Compound  Symmetry  Case  Theory  Remark  Isotropic ²⁹Si hyperfine coupling a [MHz]  Axial ²⁹Si hyperfine coupling b (A∥ = a + 2b) [MHz]
diamond cubic Si  Fd-3m  Au on Si's site next to C on Si's site, charge 0, spin 1/2, about Cs symmetry, nucleus: Si with 4 Si at 2.35 to 2.38 Å, 7.63 Å from the atom with the most spin, mean of 2 alike  PBEsol on HSE06 geometries  the isotropic part lacks core polarization  -13.2  -2.01
beta-Si3N4  P63/m  interstitial C, charge +1, spin 1/2, about C1 symmetry, nucleus: Si with 3 N at 1.71 to 1.74 Å and 1 C at 1.82 Å, 1.82 Å from the atom with the most spin  r2SCAN on HSE06 geometries  the isotropic part lacks core polarization  46.5  2.68
4H-silicon carbide  -  C-site B, 4H polytype, charge 0, spin 1/2, on the quasi-cubic site of C, about C1 symmetry, nucleus: Si with 3 C at 1.87 to 1.91 Å and 1 B at 1.97 Å, 1.97 Å from the atom with the most spin  DFT-HSE06  the isotropic part lacks core polarization  -13.9  -15.8